| Crystal | Space group | System | Theory | Result |
|---|---|---|---|---|
| MnAu2Ga | Fm-3m | (110) slab, d_slab = 6.7 Å | DFT (PBEsol) | average nearest-neighbour interatomic distance 2.726 angstrom; film thickness (nucleus to nucleus) 4.691 angstrom; shortest interatomic distance 2.713 angstrom |
| TiNbAlN | P-6m2 | (11-20) surface, 6.0 Å film | hybrid DFT (HSE06) | electron work function 3.39 eV |
| Cd2ZnSeTe2 | Cmc21 | - | DFT (r2SCAN) | calculated lowest direct band-gap energy E_dir 1.303 eV |
| Ba3Sc2HfO9 | P-3m1 | V_{Ba}^0 (site 1 of 2), supercell size: 30 atoms | DFT (r2SCAN) | mean density of states in a window of roughly ±0.4 eV centred on EF 0.938 states/eV per atom |